DFT results

formula & system & functional & remark & enthalpy of mixing from the two-dimensional end members InSbTe₃ and InSbSe₃ of the same structure type [meV/atom] \\
\hline
InSbTeSe₂ & isolated sheet & DFT-PBE & doubtful: it includes the strain energy of another functional's geometry & 24.09 \\
In2Sb2Te5Se & sheet & DFT-HSE06 & doubtful: it includes the strain energy of another functional's geometry & 20.36 \\